* CuNiMo in I4mm, no. 107: r²SCAN (remark: without LO-TO splitting) highest phonon wavenumber at q = 0 (without LO–TO splitting) 254 cm-1